Simulation summary

zinc- and germanium-codoped wurtzite GaN, with 4.17% and 4.17% of cation sites occupied, respectively, stress-free, one quasi-random Ga44Zn2Ge2N48 cell; r2SCAN (remark: not checked against measurements); lattice parameter a: 3.184 Å; unit-cell parameter c: 5.187 Å
perovskite-phase CaHfO3, (110) film at 0% biaxial strain, space group P-1, pseudocubic axes a ≤ b; LDA (remark: not checked against measurements); lattice parameter a: 3.930 Å; b lattice parameter: 3.944 Å; c-axis length: 3.938 Å; cell volume divided by the number of formula units: 61.02 Å3; mean metal–anion–metal bridging angle between octahedra: 145.0 °; greatest deviation of any interaxial angle from 90°: 1.0 °